First-principles data

1. unsupported 8-cation-layer (110) slab cleaved from ferroelectric o-ZrO2 (Pca21), polar axis ∥ c, surface O-to-Cl exchange (2 Cl per O) at a coverage of 1 exchanged O per 37 Å² on each face: r2SCAN+rVV10 (remark: not checked against measurements) diagonal component of the surface stress tensor along the 5.08 Å cell edge (tension positive) -1.39 N/m, transverse surface stress (90° to the 5.08 Å cell axis, tensile > 0) 0.37 N/m, absolute value of the shear surface stress τxy with x parallel to the 5.08 Å lattice vector 0.00 N/m